DFT results

In-Ga-Zn oxide (amorphous, 10:1:1 metal atomic ratio), O atom (bonded to 2 In and 1 Zn; to 3 In and 1 Zn without the defect; 2.72 Å from the defect) at interstitial H (charge -1; as H on metal; nearest metals In at 1.9 Å, In at 2.0 Å, Zn at 2.5 Å, In at 3.0 Å and In at 3.6 Å) | HSE06 on r2SCAN geometries (remark: such values missed their lab check; a learned potential made the glass; usually not the lowest form at this charge) | nuclear quadrupole coupling constant C_Q of ¹⁷O 3.41 MHz